Calculated properties

compound, symmetry, system, functional, result
TiV2N, P4/nmm, "neutral V-on-Ti antisite, 32-atom cell, from the pure elements", r2SCAN+rVV10, defect formation enthalpy ΔHf 1.20 eV
Ca4HfPtO8, P2/m, -, DFT-LDA, computed VBM–CBM gap 1.17 eV
BaPtGaSn2, I4mm, "Y substituting for Ba, 1 in 5", r2SCAN meta-GGA, N(E) within ~0.4 eV of EF 0.307 states/eV per atom
Ga₆Te₃SeS₂, Cm, "two-dimensional structure, 2-layer stack", rVV10, energy of cleavage 0.31 J m-2